Computed values

crystal & symmetry & system & theory & average nearest-neighbor distance [Å] & distance between the top and bottom atomic planes of the slab [Å] & minimum distance between any two atoms [Å] \\
\hline
tetragonal LaIrSbO(100) & P4/nmm & 8.4 Å thick layer & DFT (r2SCAN) & 2.434 & 7.170 & 2.291 \\